UNI in P4/nmm | rVV10+SOC (remark: doubtful) | electronic density of states near the Fermi level (within about 0.2 eV) 0.981 states/eV per atom
Sc2HfRu3 in P4/mmm | hybrid DFT (HSE06) | electronic density of states near the Fermi level (within about 0.2 eV) 0.413 states/eV per atom
ZrMnRh2 in Fm-3m, (110)-oriented surface, 4.4 Å film | DFT (r2SCAN) | electronic density of states near the Fermi level (within about 0.2 eV) 0.512 states/eV per atom | degree of spin polarisation around E_F -16.17 % | maximum spin magnetic moment on a single atom 4.103 μB
Pt3Au2, (0001) film, about 12 Å thick ({111} on the underlying cubic axes), with Ni for the outermost Pt | DFT (r2SCAN) | electronic density of states near the Fermi level (within about 0.2 eV) 0.801 states/eV per atom | degree of spin polarisation around E_F -55.91 % | maximum spin magnetic moment on a single atom 1.029 μB